| Formula | Case | Method | Remark | Log10 of the equilibrium fractional coverage by the intact molecule, ignoring reactions (250 °C) |
|---|---|---|---|---|
| amorphous SiO2 with 4.1 OH per nm² | RuO4 adsorbed on a full inhibitor layer of trimethoxy(phenyl)silane (bound by SiPh(OMe)3 + H* → SiC8H11O2* + CH4O; 2.1 per nm²), less one molecule per cell,, 1.45 nm² cell, gas at 10 Pa | transition-state theory on rev-vdW-DF2//r²SCAN+rVV10 | not checked against measurements; one patch of a glass that a learned potential made; the reference layer relaxed to a lower form; the slab has a lower form; with estimated vibrations | -7.7 |